{"formula": "zinc-blende gallium arsenide", "sg": "F-43m, cubic", "case": "Mn-on-Ga substitution, charge 0, spin 2, about C3v symmetry, nucleus: As with 3 Ga at 2.43 to 2.44 Å and 1 Mn at 2.52 Å, 2.52 Å from the atom with the most spin", "xc": "HSE06", "quadrupole coupling constant e²qQ/h of ⁷⁵As [MHz]": -28.6, "quadrupolar asymmetry parameter η_Q": 0.00, "spin-up minus spin-down electron count in the atom's Voronoi cell [electrons]": -0.123, "l = 0 projected spin population in the atom's PAW sphere [electrons]": -0.002, "p-orbital spin population in the atom's PAW sphere [electrons]": -0.091, "d-orbital spin population in the atom's PAW sphere [electrons]": 0.004}